{"compound": "orthorhombic HfZrTi2O8 (hafnium zirconium titanium oxide)", "space_group": "Imm2", "system": "(010) surface, t_film = 10.1 Å", "method": "MACE-MPA-0 (machine-learned potential)", "surface energy γ [J/m2]": 0.67}
{"compound": "WC-type NbN", "space_group": "P-6m2", "system": "(11-20) surface, 5.9 Å film", "method": "vdW-DF", "remark": "doubtful: it includes the strain energy of another functional's geometry", "surface energy γ [J/m2]": 2.88}
{"compound": "α-KHF2(100) surface", "system": "t_film = 10.9 Å", "method": "DFT-r2SCAN", "surface energy γ [J/m2]": 0.29}
{"compound": "monoclinic Si3C2Ge(100) surface", "space_group": "C2", "system": "t_film = 14.9 Å", "method": "DFT-PBE", "remark": "doubtful: it includes the strain energy of another functional's geometry", "surface energy γ [J/m2]": 1.23}
{"compound": "orthorhombic intermetallic Ru2Pt(001) surface", "space_group": "Immm", "system": "t_film = 16.5 Å", "method": "DFT-PBE", "surface energy γ [J/m2]": 3.17}
{"compound": "Cd5S3SeTe", "space_group": "R3m", "system": "(11-20) surface, 8.5 Å film", "method": "DFT-PBE", "remark": "doubtful: it includes the strain energy of another functional's geometry", "surface energy γ [J/m2]": 0.23}
{"compound": "orthorhombic NiSi (nickel silicide)", "space_group": "Pmmn", "system": "(010) surface, t_film = 14.6 Å", "method": "BLYP", "surface energy γ [J/m2]": 0.99}
{"compound": "hexagonal Ti4InC2Sb(11-20) surface", "space_group": "P-6m2", "system": "t_film = 4.8 Å", "method": "PET-MAD-S 1.6 (machine-learned potential)", "surface energy γ [J/m2]": 2.12}
{"compound": "cubic LaB6 (lanthanum boride)", "space_group": "Pm-3m", "system": "(111) surface, t_film = 7.2 Å", "method": "PET-OMAD-S (machine-learned potential)", "surface energy γ [J/m2]": 1.56}
{"compound": "tetragonal WGeSi(110) surface", "space_group": "I4mm", "system": "t_film = 9.3 Å", "method": "DFT-PBE", "surface energy γ [J/m2]": 1.92}
{"compound": "orthorhombic intermetallic AgCuAl2(100) surface", "space_group": "Imm2", "system": "t_film = 4.4 Å", "method": "PET-MAD-S 1.6 (machine-learned potential)", "surface energy γ [J/m2]": 1.28}
{"compound": "chalcopyrite CuAlTe2(110) surface", "system": "t_film = 4.2 Å", "method": "PBE+D3(BJ)", "remark": "doubtful: it includes the strain energy of another functional's geometry", "surface energy γ [J/m2]": 0.49}